First-principles data

compound; space group; theory; volume-normalized absorption cross section of a small nanosphere in water (400–700 nm) [μm²/μm³]; volume-normalized absorption cross section of a small nanosphere in water (700–1350 nm) [μm²/μm³]
cubic BaMg3Pd; Pm-3m; r2SCAN meta-GGA; 20; 11
monoclinic Pd8As2Te; C2/m; r2SCAN meta-GGA; 18; 5.2